Calculated properties

r²SCAN+rVV10 gives the reaction C2H5* → H* + C2H4(g) (β-hydride elimination; the group's β H atom goes to a surface P atom that is bonded to its site) at two bonded surface atoms (In-C2H5 and bare P) on otherwise clean InP(111)A-2×2 (1.80 nm² cell) (remark: not checked against measurements) a reaction energy to the separated products of 0.95 eV, a surface reaction energy excluding product desorption of 0.69 eV and an energy of desorption of the gaseous product of 0.26 eV.
DD-RSH-CAM gives iron replacing titanium (Fe_Ti) in rhombohedral BaTiO3 (remark: the carriers may be the host's own; a charge may not be stable; a further charge may be stable; this method missed its lab check) a highest thermodynamically stable charge state of 4 e.
G0W0@ωB97X-D3(BJ)//ωB97X-D3(BJ) gives gaseous MoCl5(SMe2) (name: pentachloro(dimethyl sulfide)molybdenum) (remark: not checked against measurements) a negative of the energy of occupied level 1 relative to vacuum, counted from the highest, degenerate levels grouped of 9.0 eV, a negative of the energy of occupied level 2 relative to vacuum, counted from the highest, degenerate levels grouped of 10.3 eV, a negative of the energy of occupied level 3 relative to vacuum, counted from the highest, degenerate levels grouped of 10.5 eV, a negative of the energy of occupied level 4 relative to vacuum, counted from the highest, degenerate levels grouped of 11.0 eV, a negative of the energy of occupied level 5 relative to vacuum, counted from the highest, degenerate levels grouped of 11.2 eV and a negative of the energy of occupied level 6 relative to vacuum, counted from the highest, degenerate levels grouped of 11.6 eV.
harmonic transition-state theory on RPBE//rev-vdW-DF2 predicts that the reaction CH2CHCH(CH2)O* → CH2CCH(CH2)O* + H* on Rh(100) has a log₁₀ of the forward rate constant k_f (s⁻¹) at 200 °C of 5.0, a log₁₀ of the forward rate constant k_f (s⁻¹) at 300 °C of 6.5, a log₁₀ of the forward rate constant k_f (s⁻¹) at 400 °C of 7.5 and a log10 k_b (s⁻¹ per site, unit coverages) at 300 °C of 7.6.